compound	case	method	remark	Si(attacked)–C(leaving) distance [Å]	separation between the Si under attack and the incoming molecule's Br [Å]	interatomic distance between the reacting molecule's Br and the migrating H [Å]	separation between the departing carbon and the hydrogen being transferred [Å]
hydrogenated amorphous SiC with 42 atomic percent hydrogen (simulated as Si₄₀C₄₄H₆₀)	reaction Si-C + HBr → Si-Br + H-C of one molecule with one Si-C bond, at one 1.92 Å bond picked as typical, with the attacked Si bonded to 4 C, and the leaving C to 2 H and 2 Si at angles of 103°, 109° and 120° to the bond, with the molecule beside it, before it reacts	r2SCAN+rVV10	the glass is a bond-switching model	1.96	3.57	1.44	1.86